DFT results

- V_O + H near the interface of a-HfO2 on a-Al2O3, 0.1 Å from interface 1 on the amorphous Al2O3 side: HSE06 (remark: one site in one model; not checked against measurements) binding energy (positive if bound) relative to interstitial H 4.6 Å into the amorphous Al2O3, Fermi level at the CBM of amorphous HfO2 0.09 eV